DFT results

PdIn (C2/m, #12) by DFT-r2SCAN => V/N 18.7 Å³ per atom
Ti5Rh (Cmmm, #65) by DFT-r2SCAN => V/N 16.2 Å³ per atom
Y6Ni2Te (Immm, #71) by DFT-r2SCAN => V/N 26.2 Å³ per atom
MnAu14Sb (Amm2) by DFT-r2SCAN => V/N 17.9 Å³ per atom